First-principles data

AlNi2Mn in Fm-3m | TPSS | net moment: 1.04 μB/atom
RuHf3CN3 in Pm-3m, in the Hf3ZrCN3 lattice | DFT (PBEsol) | net moment: 0.00 μB/atom
MnTe2 in P-3m1 | DFT-LDA | net moment: 0.73 μB/atom
VHfSc2O in P4/mmm | DFT (PBEsol) (remark: not the ground state) | net moment: 0.23 μB/atom